cadmium(II) oxide, (110) thin film, about 11 Å thick, with Mg for the outermost Cd by DFT (LDA) → IP 5.06 eV
La2GaN3 in C2/c, monoclinic, (001) facet, 11.9 Å film by DFT (r2SCAN) → IP 4.01 eV
TiS3, sheet by DFT (PBEsol) → IP 5.39 eV
In5As2Sb3 in Imm2, orthorhombic, (100) facet, 9.0 Å film by HISS → IP 5.28 eV
TiRhAs in F-43m, cubic, (110) facet, 4.1 Å film by DFT (LDA) → IP 4.46 eV
InGa2As2Sb in I-4m2, tetragonal, (100) facet, 4.2 Å film by HSE12 → IP 5.39 eV
LiLuTe2 in R-3m, rhombohedral, (11-20) facet, 18.9 Å film by DFT (PBEsol) → IP 4.78 eV
Ti2Pd2GaBi in I-42d, tetragonal, (110) facet, 8.6 Å film by HSE03 → IP 4.16 eV
ThNiSi in I41md, (110) surface, 4.3 Å film by DFT (r2SCAN) → IP 3.20 eV
HgZn3Te4 in Cm, monoclinic, (010) facet, 8.7 Å film by PBEsol+D3(BJ) → IP 5.21 eV
alpha-lithia, (311) facet, 18.0 Å film by mBEEF → IP 4.61 eV
SbGaSe2Te in Pm, monoclinic, isolated sheet, 2 layers by DFT (LDA) (remark: doubtful) → IP 5.56 eV
UO3 in P212121, (100) surface, 5.2 Å film by DFT (r2SCAN) → IP 8.03 eV
BaN6 in P21/m, (010) surface, 10.8 Å film by DFT (r2SCAN) → IP 5.41 eV
rock-salt NaCl in Fm-3m, (001) surface, 14.0 Å film by HSE06@PBE → IP 7.72 eV [experiment: NaCl (Fm-3m): ionisation energy 8.54 eV (photoelectric threshold)]
La2PAs in R-3m, rhombohedral, (11-20) facet, 4.3 Å film by MVS → IP 3.82 eV